Simulation summary

[r2SCAN] amorphous InGaZnO₄ (a-InGaZnO₄), In atom (with a share of the trapped electrons; neighbours O at 2.07, 2.19, 2.33 and 2.43 Å; nearest metal In at 2.92 Å; 2.65 Å from the defect) at interstitial H (charge -1; as a hydroxyl; nearest metals Zn at 2.4 Å, Ga at 2.6 Å, In at 2.6 Å, In at 2.9 Å and Zn at 3.2 Å) (remark: a learned potential made the glass; it may ionize in a larger cell; metals trap two of the electrons, and in HSE06 such forms are almost never as stable as charge +1; includes a lasting rearrangement of the glass): gain of s electrons in the atom's sphere (relative to the same atom without the defect) = 0.15